Simulation summary

When the CaFe2O4-type BaGd$_{2}$O$_{4}$ (001) surface (terminated by O over O and Ba, from the bulk band edges) is calculated with hybrid DFT (HSE06), the ionisation energy is 5.64 eV.

When the Mg$_{2}$MnTe$_{3}$ (010) surface (Cc, #9) (terminated by MgMnTe$_{2}$ over MgMnTe$_{2}$, from the bulk band edges) is calculated with hybrid DFT (HSE06), the ionisation energy is 6.29 eV.

We ran r2SCAN+rVV10 on the MgZnSe$_{2}$ (122) surface (Pmn2$_{1}$, #31) (terminated by MgZnSe$_{2}$ over MgZnSe$_{2}$, from the bulk band edges) and found that its ionisation energy is 6.15 eV.

We ran hybrid DFT (HSE06) on the Sr$_{5}$CaTe$_{6}$ (131) surface (C2/m, #12) (terminated by Sr$_{5}$CaTe$_{6}$ over Sr$_{5}$CaTe$_{6}$, from the bulk band edges) and found that its ionisation energy is 4.87 eV.